Simulation summary

We ran r²SCAN on the Nb-Mo-Co compound NbMoCo6 [P-6m2, No. 187] and found that its mean Bader basin volume (Nb) is 11.9 Å³, its mean Bader basin volume (Mo) is 12.9 Å³ and its mean Bader basin volume (Co) is 11.2 Å³.
We ran r²SCAN+rVV10 on Cs2TeAt6 [Fm-3m] and found that its mean Bader basin volume (Cs) is 41.7 Å³, its mean Bader basin volume (Te) is 25.3 Å³ and its mean Bader basin volume (At) is 53.0 Å³.
We ran r²SCAN on YbBO3 [R-3c] and found that its mean Bader basin volume (Yb) is 12.3 Å³, its mean Bader basin volume (B) is 1.6 Å³ and its mean Bader basin volume (O) is 14.4 Å³.
We ran r²SCAN on the Cu-Al compound CuAl7 [Fm-3m, No. 225] and found that its mean Bader basin volume (Cu) is 17.3 Å³ and its mean Bader basin volume (Al) is 15.0 Å³.